| crystal | symmetry | functional | result | lab value |
|---|---|---|---|---|
| Cu3SBr | Fmm2 | DFT-r2SCAN | D_calc 5.95 g/cc; decomposition energy ΔE_d (compound minus competing phases) 132 meV atom⁻¹; E_coh 3.35 eV per atom | - |
| RbPbI3 | Pnma | r2SCAN+rVV10 | D_calc 5.28 g/cc; decomposition energy ΔE_d (compound minus competing phases) -15 meV atom⁻¹; E_coh 2.81 eV per atom | - |
| CoPrSb₂ | P4/nmm | DFT-r2SCAN | D_calc 7.64 g/cc; decomposition energy ΔE_d (compound minus competing phases) 87 meV atom⁻¹; DOS at E_F 0.38 per eV per atom | - |
| Cu₃KTe₂ | C2/m | r2SCAN+rVV10 | D_calc 5.90 g/cc; decomposition energy ΔE_d (compound minus competing phases) 25 meV atom⁻¹; E_coh 3.44 eV per atom | - |
| M-type LuTaO4 | C2/c | DFT-r2SCAN | D_calc 9.82 g/cc; decomposition energy ΔE_d (compound minus competing phases) -60 meV atom⁻¹; E_coh 7.46 eV per atom | LuTaO4 (phase not stated): density = 9.75 g/cm³ |
| ZnLi₂O₂ | P4₂/nmc | DFT-r2SCAN | D_calc 3.86 g/cc; decomposition energy ΔE_d (compound minus competing phases) 43 meV atom⁻¹; E_coh 3.88 eV per atom | - |
| PbCdLi₂ | F4̄3m | DFT-r2SCAN | D_calc 6.69 g/cc; decomposition energy ΔE_d (compound minus competing phases) 11 meV atom⁻¹; E_coh 2.06 eV per atom; DOS at E_F 0.11 per eV per atom | - |
| SrSnAs2 | I4/mcm | r2SCAN+rVV10 | D_calc 5.72 g/cc; decomposition energy ΔE_d (compound minus competing phases) 25 meV atom⁻¹; E_coh 3.63 eV per atom | - |
| ScAgS₂ | Cm | DFT-r2SCAN | D_calc 4.60 g/cc; decomposition energy ΔE_d (compound minus competing phases) 36 meV atom⁻¹; E_coh 4.59 eV per atom | - |
| Sr2P2O7 | C2/c | r2SCAN+rVV10 | D_calc 4.07 g/cc; decomposition energy ΔE_d (compound minus competing phases) -10 meV atom⁻¹; E_coh 5.88 eV per atom | Sr2P2O7 (α, Pna21): density = 3.65 g/cm³ (X-ray) |
| CrBrCl | Cm | r2SCAN+rVV10 | D_calc 3.79 g/cc; decomposition energy ΔE_d (compound minus competing phases) 7 meV atom⁻¹; E_coh 3.39 eV per atom | - |
| Mo₆CdS₈ | R3̄ | DFT-r2SCAN | D_calc 5.66 g/cc; decomposition energy ΔE_d (compound minus competing phases) -2 meV atom⁻¹; E_coh 4.68 eV per atom; DOS at E_F 0.62 per eV per atom | - |